Simulation summary

Task: estimate the r2SCAN with HSE06 band edges result for Mg_Sc in ReO3-type F3Sc (remark: further charges may be stable).
Answer: ZPL of the conduction-band-to-defect transition (initial charge state 0) 6.06 eV, relaxation energy E_rel (electron capture, initial charge 0) 2.29 eV, mean phonon energy ħω for electron capture at q = 0 45 meV, lower-bound estimate of the Huang–Rhys parameter S for electron trapping in charge state 0 51.3, classical electron capture barrier ΔEb (initial charge 0) 1.55 eV and free-to-bound emission peak (radiative electron capture, initial q = 0) 3.77 eV

Task: estimate the DFT (r2SCAN) result for a dilute Ir dopant in η-AuSn4 (Ccce) (remark: it replaces Au; with a chemical potential of -0.29 eV for the replaced atom).
Answer: ΔH_sol (elemental solute reference) -1.25 eV

Q: What does DFT (r2SCAN) give for OSiTi3(130) surface (Cmcm) (top layer Si, then Ti)?
A: The surface energy is 1.6 J/m².

Task: estimate the hybrid DFT (HSE06) result for Ag_Cd–Cl_Te in zinc-blende CdTe.
Answer: association energy for Ag_Cd^- + Cl_Te^+ → (Ag_Cd-Cl_Te)^0 (energy released on pairing) 0.53 eV

Q: What does DFT (r2SCAN) give for the (10-11) surface of ScCo6Ge6 (P-62m) (ending in Sc over Ge)?
A: The WF is 3.6 eV.

Q: What does r2SCAN+rVV10 give for the (210) surface of BiPtTe (P213) (ending in half a plane of Pt over BiTe)?
A: The surface energy is 0.7 J/m².

Q: What does r2SCAN with HSE06 band edges give for v_Ge in Al6Ge5 (aluminum germanide) (R-3c) (crystallographic site 18e, x/a = 0.35, y/b = 0, z/c = 0.25)?
A: The acceptor ionization energy (0/-) is 0.37 eV, the (0/-) CTL below the CBM is 0.46 eV, the (-/2-) CTL above the VBM is 0.49 eV, the (-/2-) CTL below the CBM is 0.33 eV, the (2-/3-) CTL above the VBM is 0.65 eV and the (2-/3-) CTL below the CBM is 0.18 eV.

Task: estimate the r2SCAN+rVV10 result for neutral v_Cl in Fr3Bi2Cl9 (francium bismuth chloride) (P-3m1) (under Cl-rich conditions, 6i site with fractional coordinates 0.17, 0.83, 0.66).
Answer: unrelaxed formation energy E_f 3.10 eV and total moment difference (final − initial) 1 μ_B